First-principles data

Crystal, Space group, Functional, Result
FPS₃, Pc, r2SCAN+rVV10, calculated minimum direct band gap 2.41 eV
CuIn₃Mg₂, Cmcm, r2SCAN, ε_1 at 633 nm -29; imaginary part of the dielectric constant at a wavelength of 633 nm 23
Ba2AgGa, R3m, r2SCAN+rVV10, colour parameter L* 82; CIE 1976 a* coordinate -2; CIE 1976 b* coordinate 13; chroma (C*_ab) 14
SSb, P3̄m1, r2SCAN+rVV10, bulk modulus 34 GPa
AgCl₆LiMn₂, R3, r2SCAN+U, E above hull 21 meV atom⁻¹; calculated density 3.36 g/cm³
La2RuInC, P4/mmm, r2SCAN, spectral reflectance R(λ) at 450 nm 52 %; spectral reflectance R(λ) at 550 nm 55 %; spectral reflectance R(λ) at 633 nm 59 %; spectral reflectance R(λ) at 650 nm 59 %
BaCuO₆Os, C2, r2SCAN, E_form -1.47 eV/atom
F₂OSi, P2₁, r2SCAN+rVV10, E_form -3.27 eV/atom
Ba₂CoO₆Ru, Cm, r2SCAN+U shifted to the HSE06 gap, "static index of refraction (electronic only) 2.53; high-frequency dielectric constant ε_∞ 6.40; refractive index at 589 nm 2.98; long-wavelength birefringence 0.143; birefringence value (Δn) at λ = 589 nm 0.439; E_onset (direct absorption, α = 1/μm) 1.81 eV"
Lu2TiO5, C2/c, r2SCAN shifted to the HSE06 gap, "E_onset (direct absorption, α = 1/μm) 4.89 eV; calculated excess of the optical onset over the energy gap 0.22 eV; E_onset (direct absorption, α = 10/μm) 5.03 eV; absorption coefficient at 589 nm from direct transitions 0.00 per μm; photovoltaic efficiency limit of a 0.5 μm film from direct optical transitions 0.0 %"
FeV3O8, C2, r2SCAN+U, net magnetization 0.25 μB per atom
Ca2MnN3, Cmce, r2SCAN, n(Mn 3d) per atom summed over filled states 5.1; occupied Mn 3d band centre relative to the VBM -4.12 eV; n(N 2p) per atom summed over filled states 4.4; occupied N 2p band centre relative to the VBM -3.39 eV
Al₂GeLa₂S₈, Cmc2₁, r2SCAN, slope of E_g versus pressure -2.1 meV/GPa; calculated band-gap deformation potential dE_g/d ln V 0.11 eV; calculated direct-gap volume deformation potential a_V -0.94 eV; inverse volume compressibility 50.5 GPa
Gd₂Li₆N₆U, P3̄1m, r2SCAN, E_form -1.18 eV/atom
C₁₉H₂₀Ru, P1̄, r2SCAN+rVV10, electron band mass 9.10 mₑ
Tl2MnU2Se6, C2/m, r2SCAN+rVV10, volume magnetization μ_0M 0.32 T; spin polarization at the Fermi level 100 %
Ag₅Pt, Cmmm, r2SCAN, C_abs/V of a small sphere in water (400–700 nm) 28 μm²/μm³; C_abs/V of a small sphere in water (700–1350 nm) 3.2 μm²/μm³
C₁₈H₁₂N₄, P1̄, r2SCAN+rVV10, average QTAIM charge of C 0.24 e; average QTAIM charge of H 0.07 e; average QTAIM charge of N -1.27 e
Rh₄ScSi₂, Pnma, r2SCAN, bulk modulus 217 GPa
InPd₄Pt₃, C2/m, r2SCAN, (ρλ)_max (worst transport axis) 13.1 ×10⁻¹⁶ Ω m²
Zr12AgZn3, P4/mmm, r2SCAN, E_form -0.08 eV/atom
CaI₆Sc₂, P1̄, r2SCAN+rVV10, mean atomic volume 35.8 Å3/atom
Sr2ZnNi2(PO4)4, P1, r2SCAN+U, elastic stiffness constant C44 42.9 GPa; elastic stiffness constant C55 41.8 GPa; elastic stiffness constant C66 38.3 GPa; elastic stiffness constant C14 3.7 GPa; elastic stiffness constant C15 6.0 GPa; elastic stiffness constant C16 8.3 GPa
Ag₂BaIn₄, Cmmm, r2SCAN, unscreened Drude plasma energy 5.63 eV; lowest of the three principal unscreened plasma energies 3.64 eV; lowest bulk plasmon energy 9.64 eV; Q_LSP (−ε′/ε″) at 633 nm 0.78; solar-weighted absorptance of an optically thick sample 27 %; fraction of daylight transmitted by a 10-nm-thick film 20 %